Q: What does DD-RSH-CAM give for Nb substituting for Al in ordered In₀.₂₅Al₀.₇₅P (No. 215) (atomically ordered alloy)?
A: The Nb–P nearest-neighbour bond length for charge -1 is 2.48 angstrom and the Nb displacement from the ideal lattice site, charge state -1 is 0.01 angstrom.

Q: What does DD-RSH-CAM give for Nb substituting for Ga in ordered Ga₀.₂₅Al₀.₇₅P (No. 215) (atomically ordered alloy)?
A: The Nb–P nearest-neighbour bond length for charge -1 is 2.47 angstrom and the Nb displacement from the ideal lattice site, charge state -1 is 0.07 angstrom.